DFT results

formula & symmetry & system & method & remark & result \\
\hline
4H-carborundum & - & Si-site Ca, on the quasi-cubic site of Si, net spin 1 μB at charge -1 and 0 μB at charge -2 & HISS & - & total mass-weighted distortion ΔQ (-1/-2) 1.16 amu^½ Å; largest atomic displacement between the -1 and -2 charge states 0.10 Å \\
wurtzite gallium mononitride & No. 186 & defect pair of a vacant Ga site and the H interstitial, net spin 1 μB at charge +1 and 2 μB at charge 0 & r2SCAN & the spin is unsure; may be a broken-symmetry spin state & total mass-weighted distortion ΔQ (+1/0) 1.31 amu^½ Å; largest atomic displacement between the +1 and 0 charge states 0.09 Å \\
baddeleyite-type hafnium(IV) oxide & - & C interstitial, net spin 1 μB at charge -3 and 0 μB at charge -4, in a metastable form at charge -3 & HSE06 & one charge is never the lowest (negative U); the same atoms are lower as another defect & total mass-weighted distortion ΔQ (-3/-4) 4.09 amu^½ Å; largest atomic displacement between the -3 and -4 charge states 0.27 Å \\
c-elemental silicon & - & Pd at a substitutional site, net spin 1 μB at charge +1 and 0 μB at charge 0 & HSE06 & the spin is unsure & total mass-weighted distortion ΔQ (+1/0) 2.82 amu^½ Å; largest atomic displacement between the +1 and 0 charge states 0.17 Å \\
β-trisilicon tetranitride & No. 176 & Si-site Ti, net spin 0 μB at charge 0 and 1 μB at charge -1 & r2SCAN & - & total mass-weighted distortion ΔQ (0/-1) 1.12 amu^½ Å; largest atomic displacement between the 0 and -1 charge states 0.11 Å \\
alpha-quartz SiO2 & P3221 & As on Si's site next to interstitial H, net spin 1 μB at charge -1 and 0 μB at charge -2, in a metastable form at charge -1 & HSE06 & one charge is never the lowest (negative U); the pair isn't bound at some charges & total mass-weighted distortion ΔQ (-1/-2) 4.53 amu^½ Å; largest atomic displacement between the -1 and -2 charge states 0.56 Å \\